Simulation summary

Compound	Symmetry	Case	Method	Remark	Result
BaMnFeAs2	I-4m2	(100) surface, 7.9 Å film	r²SCAN	-	largest spin moment on one atom 3.906 μB
BiCaS₂Cl	C2/m	-	r²SCAN	-	formation energy -1.51 eV/atom
OsBaF₆	R-3	-	r2SCAN+D3(BJ)-ATM	-	net magnetic moment 0.25 μB/atom
Ag₂GeS₂Se	Cmc2₁	(100) slab, 11.8 Å thick layer	HSE12s	-	ionization energy 6.23 eV
IrCo	P-3m1	(10-11) surface, 4.4 Å film	HISS	doubtful	work function 4.63 eV
Hf2Sn2S3Se5	P3m1	-	HSE06	-	computed widest gap near the Fermi level 1.232 eV; computed gap between filled and empty levels 1.232 eV
Sn₇GeSi₆	R3m	-	AM05	-	density of states within about 0.4 eV of the Fermi level 0.163 states/eV per atom
Co₂Se₃	R-3c	(0001) slab, 10.3 Å thick layer	r²SCAN	-	surface energy 0.99 J/m2
hexagonal ZrO	P-62m	(10-11) surface, 5.2 Å film	HSE12	doubtful: it includes the strain energy of another functional's geometry	surface energy 1.71 J/m2
Ag₆YMg₅	P2/m	-	r2SCAN+D3(BJ)+SOC	-	volume 18.7 Å³/atom
AgAuPd	-	slab cut parallel to the (100) plane, ≈9-Å-thick layer with the outermost Ag substituted by Mg, indices in the ordered crystal's lattice basis	HSE06	-	computed band gap 0.00 eV
GeS	Amm2	neutral Ge-on-S antisite defect (4-fold site), 24-atom supercell, Ge-rich conditions	PET-OMAD-S (machine-learned potential)	doubtful: it includes the strain energy of another functional's geometry	formation energy 1.46 eV